Crystal, Symmetry, Case, Method, Remark, Result
CHCCHCHCHC adsorbed on the Ir(111) surface, -, -, RPBE//rev-vdW-DF2, the same calculation in rev-vdW-DF2 missed its lab check, formation energy relative to CH4(g) and H2(g) 7.49 eV
perovskite-phase SrZrO3, -, "-2% biaxial strain in the (110) film plane, Pnma symmetry", r2SCAN+rVV10, not checked against measurements, ECoN(Zr) 6; largest deviation of Zr from its ideal lattice site 0.00 Å; largest deviation of O from its ideal lattice site 0.48 Å
bare Mo(110) slab, -, "reaction MoO2Cl2 → MoOCl2* + O* at a full inhibitor layer of thiophene (bound by thiophene → C4H4S*; 2.6 per nm²), 1.54 nm² supercell", optB88-vdW//r2SCAN+rVV10, not checked against measurements, "transition-state level, with the zero of energy at the separated reactants -1.18 eV; reaction barrier from the adsorbed state 0.89 eV; ETS(inhibited) − ETS(uninhibited), each at its best site 3.45 eV; ΔEr for forming the adsorbed products from the non-interacting reactants -1.22 eV"
B6Ni12Y, R-3m, crystal structure from r2SCAN, r2SCAN + Boltzmann transport with a constant mean free path, not checked against measurements, "orbital magnetoresistance with the field perpendicular to the current (three-axis average, field × mean free path = 100 T nm) 2.4 %; orbital magnetoresistance with the field perpendicular to the current (three-axis average, field × mean free path = 1000 T nm) 52 %; longitudinal orbital magnetoresistance Δρ/ρ at Bℓ = 100 T nm, averaged over three axes 1.1 %; longitudinal orbital magnetoresistance Δρ/ρ at Bℓ = 1000 T nm, averaged over three axes 22 %"
carbon-doped oxide (SiCOH) with two CH3 for every three Si (amorphous Si27C18O45H54 model), -, "reaction Si-O + H2S → Si-SH + H-O of one molecule with one Si-O bond, one typical bond, r = 1.63 Å, θ(Si–O–Si) = 148°, nearest neighbors of attacked Si: 3 O and 1 C, of leaving O: 2 Si", r2SCAN+rVV10, the glass is a bond-switching model, zero-point correction ΔE_ZPE for the intact molecule adjacent to the bond before reaction (vs. isolated molecule and pristine glass) 0.07 eV; ΔE_ZPE for the reaction (starting from the free gas and the empty glass) 0.13 eV
H-terminated Si(001)-(2×1) under −3.0% in-plane strain, -, "neutral Ge atom on Si's site, 2.22 nm² surface cell", HSE06-D3(BJ)//r2SCAN+rVV10, r2SCAN+rVV10 missed its lab check, "segregation energy from the ninth to the top atomic layer, negative if favourable 0.07 eV; E(layer 2) − E(layer 9) -0.01 eV; E(layer 3, between dimer rows) − E(layer 9) -0.02 eV; segregation energy from the ninth to the third atomic layer (under a dimer row), negative if favourable 0.02 eV; segregation energy to the 4th atomic layer from the 9th, between the dimer rows (negative = energetically favored) -0.03 eV; segregation energy from the ninth to the fourth atomic layer (under a dimer row), negative if favourable 0.04 eV"
gaseous W(CO)4(CNMe)⁺, -, "doublet, cation of: tetracarbonyl(methyl isocyanide)tungsten", ωB97X-D3(BJ), -, zero-point energy EZP 2.185 eV
the reaction CH3N(CH)NH2* → CH3NCH* + NH2* on Co(0001), -, -, optB88-vdW//rev-vdW-DF2, not checked against measurements, "surface reaction energy ΔE, each adsorbate in its own cell -1.62 eV"
polar Pca2₁ Hf0.5Zr0.5O2 with cation-site fractions of 6.25% Ga and 6.25% Ta, -, "zero external stress, single Hf14Zr14Ga2Ta2O64 SQS cell, lowest-lying free (unconstrained) switching path found, 32-f.u. cell", PBEsol, not checked against measurements, polarisation switching barrier 28.3 meV per formula unit
WF6 on Ru(0001)-(1×1)-H with H in fcc hollow sites, -, "undissociated, 0.99 molecules/nm²", r2SCAN+rVV10, not checked against measurements, adsorption energy E_ads (negative = exothermic) -0.37 eV
"hydroxylated monoclinic HfO2(-111), with 2.3 terminal OH and 2.3 bridging OH per nm²", -, "surface O atom (bonded to 3 Hf, and to Mo of the adsorbate; 1.3 Å below the adsorbate-free surface's top heavy atom) beside the adsorbed product of the step O-H* + Mo(NtBu)2(NMe2)2 → O-Mo(NtBu)2(NMe2)* + HNMe2, coverage 0.76 per nm²", HSE06 ΔSCF on r2SCAN+rVV10 geometries, "its lab check passed, but had no case like this; the product may have lower forms", "O 1s core-level binding energy (CLBE, from the surface's pre-adsorption vacuum level, aligned to one measured peak) 535.09 eV; O 1s core-level shift with respect to the substrate line -0.11 eV"
"amorphous Si3N4 with 4.3 NH2 and 4.3 NH per nm², carrying the product of N-H* + Ru(C6H6)(chd) → N-Ru(C6H6)(chd·H)*", -, "H2 adsorbed, 1.16 nm² cell", transition-state theory on ωB97M-V//r2SCAN+rVV10, not checked against measurements; one patch of a glass that a learned potential made; the precursor's own reaction is doubtful; the slab has a lower form, activation energy for molecular desorption from the Arrhenius equation at 250 °C 0.04 eV; log10 of the molecular desorption rate constant in s⁻¹ at 150 °C 12.5; log10 of the molecular desorption rate constant in s⁻¹ at 250 °C 12.6; log10 of the molecular desorption rate constant in s⁻¹ at 350 °C 12.7; log10 of the molecular desorption rate constant in s⁻¹ at 450 °C 12.7
zinc-blende AlP, F-43m, In on Al's site, DD-RSH-CAM, -, distance between In and its nearest neighbor P in the 0 charge state 2.52 Å; displacement of In from the lattice site in charge state 0 0.04 Å
initially clean amorphous InGaZnO4 with 1.7 O atoms per nm² each replaced by 2 Br, -, "removal of one surface atom as GaBr3(g), 1.16 nm² surface cell", r2SCAN+rVV10, not checked against measurements; an upper bound; one patch of a glass that a learned potential made, "removal energy at the easiest site found, with any ligands taken from the surface 5.30 eV"
"the aqueous conversion of [Pb(HO2)(H2O)4]⁺ (roughly square pyramidal, singlet, ligand bound by 1 O, protonated at O) to [Pb(HO2)(H2O)2]⁺ (trigonal pyramidal, singlet, ligand bound by 1 O, protonated at O)", -, "balanced by liquid water; ligand, in any protonation state: peroxide", r2SCAN-D4/SMD//B3LYP-D4 with no outer waters, not checked against measurements, ΔG° at 25 °C -6.0 kJ mol⁻¹
neutral Al atom interacting with a neutral W atom in vacuum, -, "lowest-lying state found, measured from the free-atom dissociation limit", scalar-relativistic ωB97M-V, not checked against measurements, energy relative to the separated atoms at R = 0.25 Å 9069.7 eV; energy relative to the separated atoms at R = 0.3 Å 5757.3 eV; energy relative to the separated atoms at R = 0.35 Å 3845.8 eV; energy relative to the separated atoms at R = 0.4 Å 2675.9 eV; energy relative to the separated atoms at R = 0.45 Å 1911.1 eV; energy relative to the separated atoms at R = 0.5 Å 1384.1 eV